entrance-channel complex of the gas-phase SnCl4 + AlI3 → SnCl3I + AlClI2 exchange reaction, spin multiplicity 1; PW6B95-D3(BJ)//ωB97X-D3(BJ) (remark: not checked against measurements); 298 K enthalpy referenced to the isolated reactants -36.5 kJ/mol
a-SiO2 (4.1 OH/nm²), reaction Ru(tmm)(CO)3 → Ru(tmm)(CO)2* + CO (Ru(tmm)(CO)3 = tricarbonyl(trimethylenemethane)ruthenium) at a full inhibitor layer of tris(dimethylamino)(methyl)silane (bound by SiMe(NMe2)3 + H* → SiC5H15N2* + C2H7N; 1.4 per nm²), less one molecule per cell,, slab cell with a surface area of 1.45 nm²; r2SCAN+rVV10 (remark: an unconfirmed saddle; one patch of a glass that a learned potential made; the slab has a lower form); transition-state Bader charge of the reacting O atom -1.48 e; transition-state Bader charge of the reacting Ru atom 0.84 e; transition-state Bader charge of the reacting C atom 1.19 e
gas-phase reaction SiHMe3 + HF → SiMe3F + H2; PBE0-D3(BJ); imaginary frequency of the transition state (absolute value) 960 cm^-1; breaking F-H bond length in the transition state 1.232 Å; breaking Si-H bond length in the transition state 1.745 Å; forming H-H bond length in the transition state 0.936 Å; r‡(Si···F), forming 2.022 Å
a-InGaZnO4 cooled at a rate of 3 × 10¹² K/s, Zn atom (bonded to 4 O; to 5 O without the defect; 2.50 Å from the defect) at an O vacancy holding one H (charge +1; as H on metal; the missing O was bonded to 1 In, 1 Ga and 2 Zn; nearest metals Ga at 1.9 Å, Zn at 2.1 Å, Zn at 2.5 Å, In at 2.6 Å and Ga at 3.5 Å); DFT (r2SCAN) (remark: not checked against measurements; a learned potential made the glass; without the cell's charged background, about 0.2 eV higher per unit of positive charge; with the core hole its sign may differ); initial-state zinc 1s core-electron binding energy minus its mean value in the film without defects 0.12 eV; initial-state ΔBE(Zn 1s) vs. the same atom without the defect 0.28 eV
clean Ru(0001) compared with amorphous SiO2 with an OH density of 4.1 nm⁻², initial uptake of tricarbonyl(trimethylenemethane)ruthenium after the inhibitor 1,3-dimethylimidazol-2-ylidene (100 Pa; a layer with a one-molecule gap in each cell wherever it stays, which leaves SiO2 with none), at 10 Pa precursor; transition-state theory on optB88-vdW//r2SCAN+rVV10 (no better than guessing on published processes) (remark: r2SCAN+rVV10 missed its lab check on sticking probabilities; first steps on ideal surfaces, not a film's selectivity; one patch of a glass that a learned potential made; the reference surface relaxed to a lower form; the slab has a lower form; this approach missed its lab check on selectivity; uptake on Ru(0001) is rough; uptake on SiO2 may be too high); decadic logarithm of the uptake rate ratio r(Ru(0001))/r(SiO2) at 150 °C -3.0
wurtzite-structure AlN containing 16.7 at.% zinc and 8.33 at.% vanadium relative to total cations, stress-free, Al36Zn8V4N48 SQS supercell, one configuration; DFT (LDA) (remark: the same calculation in HSE06 missed its lab check); calculated E_gap (counting any defect levels) 0.40 eV
Ru(0001)-p(2×2)-O (θ = 1/4, hcp sites), Si atom (bonded to 3 H and Cl) of intact adsorbed SiH3Cl, surface concentration Γ = 0.99 nm⁻²; RPBE ΔSCF on r2SCAN+rVV10 geometries (remark: its lab check passed, but had no case like this; at best metastable, as a reacted form is lower); Si 2p3/2 binding energy (referenced to the Fermi level, calibrated to one measured line) 101.31 eV
titanium disilicide (No. 63), oxygen interstitial migration, fastest diffusion direction [001], 1 bar O2, dilute limit assumed, compound formation neglected; PBEsol + harmonic transition-state theory on rescaled r2SCAN geometries and vibrations (remark: not checked against measurements; reaching this path from the most stable site may cost more; beyond the dilute limit, so only a formal value); log10 permeability in atoms/(m·s) at 100 °C 17.4; log10 permeability in atoms/(m·s) at 400 °C 17.5; log10 permeability in atoms/(m·s) at 800 °C 17.6
monoclinic hafnium dioxide, B_i defect, charge +2, spin 1/2, about C1 symmetry, nucleus: O with 1 B at 1.48 Å and 3 Hf at 2.20 to 2.26 Å, 1.48 Å from the atom with the most spin; hybrid DFT (HSE06) (remark: this charge is never the stable one); p-projected spin magnetization within the atom's PAW sphere 0.022 electrons
elemental silicon, Cr_Si defect, charge 0, spin 1, about Td symmetry, nucleus: Si with 4 Si at 2.35 to 2.36 Å, 5.95 Å from the atom with the most spin, mean of 12 alike; PBEsol on HSE06 geometries (remark: may be spin-contaminated); net unpaired spin inside the atomic Voronoi polyhedron -0.009 electrons
MoSi2 (I4/mmm), randomly placed interstitial N atoms, 5.8 per 100 lattice sites; DFT (PBEsol); typical nearest-neighbor distance d(N–N) 3.36 Å; typical dNN(N→Mo) 2.05 Å; typical dNN(N→Si) 1.77 Å; typical nearest-neighbor distance d(Mo–Mo) 3.14 Å; typical dNN(Mo→Si) 2.54 Å; typical nearest-neighbor distance d(Si–Si) 2.58 Å
rutile SnO2 (P42/mnm), Mo on Sn's site, charge +2, no free-carrier scattering, 1e20 defects/cm³, 300 K, relaxation-time approximation; HSE06 (partly with r2SCAN force constants) + T-matrix and Boltzmann transport (remark: the same calculation in r2SCAN missed its lab check on dopants that give free carriers; the defect's scattering is probably a little low; the change in the bonds probably reaches beyond the atoms calculated); phonon frequency at 50% cumulative lattice thermal conductivity 2.7 THz; phonon MFP at 50% thermal conductivity accumulation 66 nm
a free-standing (110) film of 4 cation layers cut from tetragonal (P42/nmc) ZrO2, indexed on a 3.6 × 3.6 × 5.2 Å cell, with 2 H2O taken up on each face per 26 Å² cell; r2SCAN+rVV10 (remark: this method missed its lab check; the bare film was held to its symmetry); average adsorption energy E_ads per H2O molecule, referenced to the clean slab (negative if favourable) -2.132 eV
gas-phase bond fission of HfCl3(OAc) yielding HfCl2(OAc) + Cl; ωB97M-V//ωB97X-D3(BJ) (remark: not checked against measurements); bond dissociation energy at 0 K 5.21 eV
gas-phase bond fission of ZrCl3(OSiH3) yielding ZrCl2(OSiH3) + Cl; CCSD(T)//ωB97X-D3(BJ) (remark: not checked against measurements); bond dissociation energy at 0 K 4.98 eV
Hf2Si2O5N2 glass, reaction Si-N + H2O → Si-OH + H-N of one molecule with one Si-N bond, one representative bond, length 1.69 Å, reacting Si center with 2 O and 2 N neighbors, departing N with 3 Si at 120° and 151° relative to the bond; PBE0-D3(BJ) on r2SCAN+rVV10 geometries (remark: barely checked against measurements; a learned potential made the glass; other bonds change too; probably about 0.2 eV too low, to judge by coupled cluster on molecules; the search is unsure in glasses with a metal; the attacked bond doesn't fully break); transition-state energy relative to the gas-phase molecule and pristine glass 1.62 eV